DFT results

compound & symmetry & method & result \\
\hline
Cu$_{2}$NiSbS$_{4}$ & I$\bar{4}$2m, no. 121 & r2SCAN & average Bader charge of Cu 0.56 e; average Bader charge of Ni 0.62 e; average Bader charge of Sb 1.32 e; average Bader charge of S -0.77 e \\
ordered Mg$_{0.5}$Zn$_{0.5}$Ni & Fm$\bar{3}$m, no. 225 & r2SCAN & average Bader charge of Mg 1.58 e; average Bader charge of Ni -0.75 e; average Bader charge of Zn -0.08 e \\
Ba$_{4}$SiTeI$_{2}$ & P2/m, no. 10 & r2SCAN+rVV10 & average Bader charge of Ba 1.31 e; average Bader charge of Si -2.14 e; average Bader charge of Te -1.42 e; average Bader charge of I -0.85 e \\
V2O5 & Pnma & r2SCAN+rVV10 & average Bader charge of V 2.28 e; average Bader charge of O -0.91 e \\